1. YLuF6 (space group Fm-3m): WC (remark: doubtful: it includes the strain energy of another functional's geometry) energy of mixing from LuF3 and YF3 in the Pm-3m structure -0.314 meV/atom